DFT results

BaNi2Pd3 [P6/mmm] by r²SCAN => shear modulus 45 GPa, Young's modulus 120 GPa
Mn5P2Te2 [P-3m1] by r²SCAN => shear modulus 31 GPa, Young's modulus 79 GPa
Sr3Ca5Mn8O24 [Pm] by r²SCAN => shear modulus 108 GPa, Young's modulus 273 GPa
FeN [P4_2/mmc] by r²SCAN => shear modulus 52 GPa, Young's modulus 143 GPa
ZrMn2GaGe [I4mm] by r²SCAN => shear modulus 58 GPa, Young's modulus 147 GPa
TaSb7Se13 [R3m] by r2SCAN+rVV10 => shear modulus 10 GPa, Young's modulus 25 GPa
Fe11CoB24 [Cmc2_1] by r²SCAN => shear modulus 242 GPa, Young's modulus 583 GPa
NaNd2Ir3O11 [Pn-3] by r²SCAN => shear modulus 49 GPa, Young's modulus 131 GPa
Hf2SBr2 [P6_3/mmc] by r2SCAN+D4 => shear modulus 25 GPa, Young's modulus 63 GPa
CrVO4 [P4_1] by r2SCAN+U => shear modulus 77 GPa, Young's modulus 196 GPa
Ni2Fe3GaO8 [R3m] by r2SCAN+U => shear modulus 61 GPa, Young's modulus 166 GPa
Mg8NiIn2 [Immm] by r²SCAN => shear modulus 26 GPa, Young's modulus 65 GPa
MgZn2Se3 [Imm2] by r²SCAN => shear modulus 24 GPa, Young's modulus 65 GPa
Pb2InSbTe4 [R-3m] by r2SCAN+rVV10 => shear modulus 23.4 GPa, Young's modulus 58 GPa
Ca5Ru2N6 [C2/c] by r²SCAN => shear modulus 48 GPa, Young's modulus 123 GPa
LiFe(SO4)F [P-1] by r2SCAN+U => shear modulus 32 GPa, Young's modulus 84 GPa